| compound | method | remark | log10 k_des (s⁻¹) at 200 °C | log10 k_des (s⁻¹) at 300 °C | log10 k_des (s⁻¹) at 400 °C |
|---|---|---|---|---|---|
| HCl adsorbed on Si-terminated IrSi(011) (axes b < a < c) | detailed balance with unit sticking on r2SCAN+rVV10//rev-vdW-DF2 | the same calculation in rev-vdW-DF2 missed its lab check on binding energies | 10.3 | 10.9 | 11.4 |
| C6H6 adsorbed on the Mo(321) surface | detailed balance with unit sticking on rev-vdW-DF2 | this method missed its lab check on binding energies | -9.8 | -5.1 | -1.9 |